First-principles data

An Os substitutional on Si (Os_Si) in 4H-carborundum (P63mc) (4H polytype, charge +1, spin 1/2, on the quasi-cubic site of Si, about Cs symmetry, nucleus: C with 3 Si at 1.90 Å and 1 Os at 1.97 Å, 1.97 Å from the atom with the most spin) was studied in PBEsol on HSE06 geometries, where its A_iso(¹³C) equals -6.02 MHz, its dipolar ¹³C hyperfine coupling constant T (A∥ = a_iso + 2T) equals 3.59 MHz and its Voronoi spin population of the atom equals 0.037 electrons. Within DD-PBE0 on HSE06 geometries, Al on C's site next to Mg on C's site in C (Fd-3m) (charge 0, spin 1/2, about Cs symmetry, nucleus: C with 4 C at 1.53 to 1.55 Å, 2.43 Å from the atom with the most spin, mean of 2 alike) is found to have an A_iso(¹³C) of 9.95 MHz, a dipolar ¹³C hyperfine coupling constant T (A∥ = a_iso + 2T) of 2.65 MHz and a Voronoi spin population of the atom of 0.018 electrons.